Computed values

r2SCAN meta-GGA run on tetragonal BiCa2K2Sb [No. 99] finished: wavenumber of the lowest-lying optical phonon at the Brillouin zone centre (negative if imaginary) = 51.78 cm^-1, relative permittivity εr (electronic contribution, averaged over directions) = 5.795, directionally averaged long-wavelength refractive index = 2.407
DFT (PBEsol) run on monoclinic AsCa5P7 [No. 8] finished: wavenumber of the lowest-lying optical phonon at the Brillouin zone centre (negative if imaginary) = 96.43 cm^-1
DFT (PBEsol) run on tetragonal TeZr [No. 129] finished: wavenumber of the lowest-lying optical phonon at the Brillouin zone centre (negative if imaginary) = 65.44 cm^-1
DFT (PBEsol) run on rhombohedral Cu5W [No. 155] finished: wavenumber of the lowest-lying optical phonon at the Brillouin zone centre (negative if imaginary) = 84.20 cm^-1
DFT (PBEsol) run on BaHOBr [P63mc], on the lattice of SrHOBr finished: wavenumber of the lowest-lying optical phonon at the Brillouin zone centre (negative if imaginary) = 33.75 cm^-1
r2SCAN meta-GGA run on cubic F6TiZn [No. 225], -1.5% (001) biaxial strain finished: wavenumber of the lowest-lying optical phonon at the Brillouin zone centre (negative if imaginary) = -85.62 cm^-1, relative permittivity εr (electronic contribution, averaged over directions) = 2.380, directionally averaged long-wavelength refractive index = 1.543, ne − no = 0.003
r²SCAN+rVV10 run on trigonal PtSe8Ta2W [No. 156] finished: wavenumber of the lowest-lying optical phonon at the Brillouin zone centre (negative if imaginary) = 12.10 cm^-1
r2SCAN meta-GGA run on trigonal BaO8SSeSr [No. 156], +1% (10-10) biaxial strain finished: wavenumber of the lowest-lying optical phonon at the Brillouin zone centre (negative if imaginary) = -63.66 cm^-1, relative permittivity εr (electronic contribution, averaged over directions) = 2.427, directionally averaged long-wavelength refractive index = 1.558
DFT (PBEsol) run on B19 IrW [No. 51], +0.75% (100) biaxial strain finished: wavenumber of the lowest-lying optical phonon at the Brillouin zone centre (negative if imaginary) = 101.8 cm^-1
HSE06 hybrid DFT run on CaMn2P2 [P-3m1] (remark: doubtful) finished: wavenumber of the lowest-lying optical phonon at the Brillouin zone centre (negative if imaginary) = 125.2 cm^-1
r2SCAN meta-GGA run on Rb2CsKAg4S4 [C2/m] finished: wavenumber of the lowest-lying optical phonon at the Brillouin zone centre (negative if imaginary) = 46.32 cm^-1
HSE06 hybrid DFT run on pseudowollastonite-type O3SiSr finished: wavenumber of the lowest-lying optical phonon at the Brillouin zone centre (negative if imaginary) = 86.39 cm^-1